With r2SCAN, we obtain for an O atom (bonded to 1 Ga and 3 Zn; 2.82 Å from the defect) at interstitial H (charge +1; as a hydroxyl; nearest metals Ga at 2.4 Å, Ga at 2.6 Å, Zn at 2.6 Å, Zn at 2.9 Å and Ga at 3.0 Å) in reduced-density amorphous InGaZnO4 (ρ = 5.53 g cm⁻³) (remark: such values missed their lab check; a learned potential made the glass) a ¹⁷O quadrupolar coupling constant C_Q of -2.76 MHz and an asymmetry ηQ of the quadrupole coupling tensor of 0.75.
With HSE06 on r²SCAN geometries, we obtain for an O atom (bonded to 1 In and 3 Zn; 3.06 Å from the defect) at interstitial H (charge +1; as a hydroxyl; nearest metals Zn at 2.4 Å, Zn at 2.4 Å, Zn at 2.5 Å, Zn at 2.9 Å and Zn at 2.9 Å) in a-In-Zn-O (cation ratio In:Zn = 1:3) (remark: such values missed their lab check; a learned potential made the glass) a ¹⁷O quadrupolar coupling constant C_Q of 1.18 MHz.